- scheelite-type DyNbO4, N interstitial (N_i): r²SCAN, against HSE06's band edges (remark: 4f levels left out) E_C − E_D 3.31 eV, defect acceptor level above the valence band edge 2.66 eV, ionisation energy of the defect's deepest level with respect to the closer band edge 2.66 eV